LDA predicts that a substitutional Zn impurity at the Ga site (Zn_Ga) in tetragonal RhPtGa4 (No. 123) (1 out of 16) (remark: doubtful: it includes the strain energy of another functional's geometry) has a substitution energy of 0.40 eV.
MACE-MPA-0 (machine-learned potential) predicts that Re substituting for Ti in Ti3Pt (Pm-3n) (1 in 24) has a substitution energy of -0.01 eV.
MS1 gives a substitutional Cu impurity at the Rh site (Cu_Rh) (8-fold site) in rhombohedral Sc3Rh4Ga (No. 166) (1 out of 16) (remark: doubtful: it includes the strain energy of another functional's geometry) a substitution energy of 1.78 eV.
PBEsol predicts that a substitutional Ge impurity at the In site (Ge_In) in hexagonal HfAuIn (No. 187) (1 out of 12) has a substitution energy of -0.36 eV.
rev-vdW-DF2 gives a substitutional Be impurity at the N site (Be_N) in orthorhombic CN (No. 58) (1 out of 16) (remark: doubtful: it includes the strain energy of another functional's geometry) a substitution energy of 2.36 eV.
vdW-DF2 predicts that a substitutional Mn impurity at the Mg site (Mn_Mg) in zinc-blende magnesium selenide (1 out of 27) has a substitution energy of 1.92 eV.
r2SCAN predicts that Au substituting for Mg in wolframite-type MgWO4 (P2/c) (1 in 4) has a substitution energy of 8.11 eV.
r2SCAN+rVV10 predicts that a substitutional Mg impurity at the vanadium site (Mg_V) in vanadium aluminum carbide MAX phase (1 out of 16) has a substitution energy of 2.05 eV.
MS0 gives Se substituting for Te (site 2 of 6) in a sheet of Bi5SbS3Te6 (1 in 12) (remark: doubtful: it includes the strain energy of another functional's geometry) a substitution energy of -0.32 eV.
PBEsol gives a substitutional Cl impurity at the B site (Cl_B) (9-fold site) in monoclinic Nb3B4 (No. 12) (1 out of 20) a substitution energy of 5.02 eV.
MACE-MPA-0 (machine-learned potential) predicts that a substitutional Lu impurity at the La site (Lu_La) in lanthanum zirconate pyrochlore (1 out of 8) has a substitution energy of 0.22 eV.
r2SCAN+D3(BJ) predicts that a substitutional Sn impurity at the Mg site (Sn_Mg) in hexagonal MgYZn4 (No. 191) (1 out of 6) has a substitution energy of 0.35 eV.
AM05 gives a substitutional Cd impurity at the In site (Cd_In) (site 1 of 3) in orthorhombic In3NAsSb (No. 44) (1 out of 15) (remark: doubtful: it includes the strain energy of another functional's geometry) a substitution energy of -0.12 eV.
r2SCAN+D3(BJ)-ATM gives a substitutional N impurity at the O site (N_O) in tetragonal AgZn2AlO4 (No. 121) (1 out of 20) a substitution energy of 4.29 eV.
r2SCAN+rVV10 predicts that Ta substituting for Mo (site 2 of 2) in Mo2AlC (R3m) (1 in 14) has a substitution energy of -0.75 eV.
SevenNet-0+D3(BJ) (machine-learned potential) predicts that a substitutional Ga impurity at the In site (Ga_In) (site 2 of 6) in trigonal In6Se5S (No. 156) (1 out of 18) has a substitution energy of -0.13 eV.
PBEsol predicts that a substitutional S impurity at the As site (S_As) (site 3 of 4) in rhombohedral In2Al5P3As4 (No. 160) (1 out of 12) (remark: doubtful: it relaxed to a cell whose proportions differ from the given one's by over 8%) has a substitution energy of 0.21 eV.
BEEF-vdW gives a substitutional Pd impurity at the Pt site (Pd_Pt) in monoclinic PtAg2Cu3 (No. 8) (1 out of 9) (remark: doubtful: it includes the strain energy of another functional's geometry) a substitution energy of 0.08 eV.
PBEsol predicts that a substitutional Pb impurity at the Sb site (Pb_Sb) in tetragonal CdSb2 (No. 98) (1 out of 16) has a substitution energy of 0.81 eV.
HSE06 gives a substitutional P impurity at the S site (P_S) in monoclinic Ag2HgGeSTe3 (No. 8) (1 out of 4) (remark: doubtful: it includes the strain energy of another functional's geometry) a substitution energy of 1.38 eV.
HSE06 gives a substitutional Lu impurity at the Y site (Lu_Y) (3-fold site) in hexagonal Y3InN2 (No. 194) (1 out of 18) a substitution energy of -0.04 eV.
r2SCAN gives a substitutional Br impurity at the F site (Br_F) (site 2 of 2) in tetragonal Sr2ZnTe2F2 (No. 115) (1 out of 8) a substitution energy of 4.02 eV.
PET-OMat-S (machine-learned potential) predicts that In substituting for Zn in Zr2Cu2Zn (P4/mbm) (1 in 6) has a substitution energy of -0.46 eV.
HSE06 gives Rh substituting for Pt in L12 TiPt3 (Pm-3m) (1 in 24) (remark: doubtful: it includes the strain energy of another functional's geometry) a substitution energy of -0.19 eV.